With r²SCAN, we obtain for an H atom (neighbours Ga at 1.54 Å (which has 3 O); nearest O at 2.76 and 2.80 Å) at an O vacancy holding one H (charge 0; as H on metal; the missing O was bonded to 3 In and 1 Ga; nearest metals Ga at 1.9 Å, In at 2.6 Å, In at 2.6 Å, In at 3.2 Å and Ga at 3.2 Å) in reduced-density amorphous InGaZnO4 (ρ = 5.53 g cm⁻³) (remark: not checked against measurements; a learned potential made the glass; this form is never the stable one in HSE06) an A_iso(¹H) of 22.6 MHz, a principal ¹H hyperfine coupling constant of least magnitude of 20.8 MHz, a ¹H hyperfine interaction along the principal axis of second-strongest coupling of 21.1 MHz and a ¹H A-tensor principal value (largest by absolute value) of 25.8 MHz. With HSE06 on r2SCAN geometries, we obtain for an H atom (neighbours Zn at 1.70 Å (which has 2 O), Zn at 1.71 Å (3 O); nearest O at 2.91 and 2.93 Å) at an O vacancy holding two H (charge +1; as two H on metals; the missing O was bonded to 4 Zn; nearest metals Zn at 1.7 Å, Zn at 2.0 Å, Zn at 2.5 Å, Zn at 3.2 Å and Zn at 3.5 Å) in amorphous In-Zn mixed oxide with a molar In-to-Zn ratio of 1:3 (remark: a learned potential made the glass; the structure isn't a minimum in HSE06; this form is never the stable one in HSE06) an A_iso(¹H) of 31.6 MHz, a principal ¹H hyperfine coupling constant of least magnitude of 29.1 MHz, a ¹H hyperfine interaction along the principal axis of second-strongest coupling of 31.3 MHz and a ¹H A-tensor principal value (largest by absolute value) of 34.5 MHz. Calculations on an H atom (neighbours Ga at 1.56 Å (which has 3 O), Ga at 1.95 Å (3 O); nearest O at 2.52 and 2.66 Å) at an O vacancy holding one H (charge 0; as H on metal; the missing O was bonded to 2 Ga and 1 Zn; nearest metals Ga at 1.7 Å, Zn at 1.9 Å, Ga at 1.9 Å, Ga at 2.9 Å and Zn at 3.5 Å) in amorphous In-Ga-Zn oxide (In:Ga:Zn = 1:3:2) with r²SCAN (remark: not checked against measurements; a learned potential made the glass; this form is never the stable one in HSE06) yield an A_iso(¹H) of 111 MHz, a principal ¹H hyperfine coupling constant of least magnitude of 103 MHz, a ¹H hyperfine interaction along the principal axis of second-strongest coupling of 105 MHz and a ¹H A-tensor principal value (largest by absolute value) of 125 MHz. With r²SCAN, we obtain for an H atom (neighbours Ga at 1.64 Å (which has 3 O), Zn at 1.96 Å (3 O); nearest O at 2.82 and 2.84 Å) at an O vacancy holding one H (charge 0; as H on metal; the missing O was bonded to 2 Ga and 1 Zn; nearest metals Ga at 1.8 Å, Zn at 2.0 Å, Ga at 2.9 Å, Zn at 3.0 Å and Zn at 3.1 Å) in amorphous Ga-Zn oxide (Ga:Zn = 1:1) (remark: not checked against measurements; a learned potential made the glass; this form is never the stable one in HSE06) an A_iso(¹H) of 21.3 MHz, a principal ¹H hyperfine coupling constant of least magnitude of 17.7 MHz, a ¹H hyperfine interaction along the principal axis of second-strongest coupling of 17.8 MHz and a ¹H A-tensor principal value (largest by absolute value) of 28.5 MHz. With HSE06 on r2SCAN geometries, we obtain for an H atom (neighbours Ga at 1.77 Å (which has 4 O), Ga at 1.94 Å (4 O); nearest O at 1.54 and 2.28 Å) at interstitial H (charge 0; as H on metal; nearest metals Ga at 1.8 Å, Ga at 1.9 Å, Ga at 2.4 Å, Ga at 2.9 Å and Ga at 3.0 Å) in amorphous Ga2O3 (remark: a learned potential made the glass; the structure isn't a minimum in HSE06; this form is never the stable one in HSE06) an A_iso(¹H) of 841 MHz, a principal ¹H hyperfine coupling constant of least magnitude of 832 MHz, a ¹H hyperfine interaction along the principal axis of second-strongest coupling of 838 MHz and a ¹H A-tensor principal value (largest by absolute value) of 853 MHz. Calculations on an H atom (neighbours Zn at 1.68 Å (which has 4 O), Zn at 1.99 Å (4 O); nearest O at 2.35 and 2.55 Å) at interstitial H (charge 0; as H on metal; nearest metals Zn at 1.7 Å, Zn at 2.0 Å, Zn at 2.5 Å, In at 2.6 Å and Zn at 3.0 Å) in amorphous mixed oxide of indium, gallium and zinc in the atomic proportions 5:1:6 with HSE06 on r2SCAN geometries (remark: a learned potential made the glass; the structure isn't a minimum in HSE06; this form is never the stable one in HSE06) yield an A_iso(¹H) of 744 MHz, a principal ¹H hyperfine coupling constant of least magnitude of 742 MHz, a ¹H hyperfine interaction along the principal axis of second-strongest coupling of 744 MHz and a ¹H A-tensor principal value (largest by absolute value) of 746 MHz.